Compound & Case & Method & Effective coordination number of gadolinium & Mean Gd bond length [angstrom] & Effective coordination number of hafnium & Mean Hf bond length [angstrom] & Effective coordination number of oxygen & Mean O bond length [angstrom] \\
\hline
non-polar orthorhombic (Pbcn) HfO2 with Gd on 6.25% of the cation sites and compensating vacancies on 1.56% of the O sites & clamped to the polar phase's (001) plane at -3% biaxial strain, in its own lowest orientation, one quasi-random Hf30Gd2O63 cell & r2SCAN+rVV10 & 5.6 & 2.260 & 5.7 & 2.064 & 2.8 & 2.071 \\